{"formula": "Ti3CN2", "sg": "P4/nmm", "case": "(100) surface, 9.0 Å film", "xc": "r²SCAN", "E_surf [J/m²]": 3.28}
{"formula": "CrPt₅As", "sg": "P4/mmm", "case": "Pd substitutional on Pt (12-fold site), 1 of 20 replaced", "xc": "SOGGA", "density of states within about 0.4 eV of the Fermi energy [states/eV per atom]": 0.760, "spin polarization around the Fermi energy [%]": 68.65, "net magnetic moment of the simulation cell (spin only) [μ_B]": 12.73, "maximum local spin moment [μ_B]": 2.884}
{"formula": "Hf₆PdGa₂", "sg": "P6̄2m", "xc": "HSE06", "remark": "doubtful: it includes the strain energy of another functional's geometry", "formation energy from the elements [eV atom⁻¹]": -0.46}
{"formula": "La₃Cu", "sg": "P4/mmm", "case": "Sr substitutional on La (12-fold site), 1 of 24 replaced", "xc": "PBEsol", "lattice constant a [Å]": 3.645, "lattice constant c [Å]": 8.631, "average of the 12 shortest interatomic distances from the doping site [Å]": 3.769, "relative change in mean atomic volume [%]": 2.289}
{"formula": "AuSn₄Sb(001) slab", "sg": "C2/c", "case": "film thickness 5.9 Å", "xc": "r²SCAN", "density of states within about 0.2 eV of the Fermi energy [states/eV per atom]": 0.363}
{"formula": "Pd13Sn2", "sg": "P-1", "case": "(100) surface, 9.0 Å film", "xc": "HSE06", "calculated band-gap energy [eV]": 0.00}
{"formula": "LaRuGe(100) slab", "sg": "P4/nmm", "case": "film thickness 12.9 Å", "xc": "r²SCAN", "work function φ [eV]": 3.13}
{"formula": "HfSiC₂", "sg": "P6₃mc", "case": "Sb substitutional on Si (site 2 of 2), 1 of 12 replaced", "xc": "HSE12", "calculated largest energy gap near the Fermi level [eV]": 1.051, "calculated ε(lowest unoccupied) − ε(highest occupied) [eV]": 0.349, "net magnetic moment of the simulation cell (spin only) [μ_B]": 1, "maximum local spin moment [μ_B]": 0.110}
{"formula": "Y2GaGe2", "sg": "C2/m", "xc": "MACE-MPA-0 (machine-learned potential)", "V/N [Å^3/atom]": 22.0}
{"formula": "Mg₃Sc₄Rh(110) slab", "sg": "P4/mmm", "case": "film thickness 4.6 Å", "xc": "r²SCAN+D3(BJ)-ATM", "density of states within about 0.2 eV of the Fermi energy [states/eV per atom]": 0.910, "maximum local spin moment [μ_B]": 0.006}
{"formula": "Be2Zn4SSe5", "sg": "P3m1", "case": "neutral S vacancy, 48-atom cell, from the pure elements", "xc": "r²SCAN+rVV10", "defect formation enthalpy ΔHf [eV]": 4.47}
{"formula": "Ag4CuS2", "sg": "R-3m", "case": "(0001) surface, 14.2 Å film", "xc": "vdW-DF3-opt2", "remark": "doubtful: it includes the strain energy of another functional's geometry", "E_surf [J/m²]": 0.31}